At the PBEsol level, neutral Ta_W (site 1 of 3) in TaW5 [C2/m] (supercell size: 36 atoms, chemical potential limit: Ta-rich) shows a formation energy E_f of -0.41 eV.